First-principles data

* SiH2(NHtBu)2 adsorbed on hydroxylated β-Ga2O3(010), with 5.8 terminal OH and 5.8 bridging OH per nm², intact molecule, surface coverage 0.49 nm^-2: r²SCAN+rVV10 shortest donor-H-to-acceptor distance in O-H···N hydrogen bonds from the surface 2.02 Å, largest-magnitude change in Si-H bond length on adsorption (signed) 0.032 Å, largest-magnitude change in Si-N bond length on adsorption (signed) -0.022 Å, largest-magnitude change in C-N bond length on adsorption (signed) 0.016 Å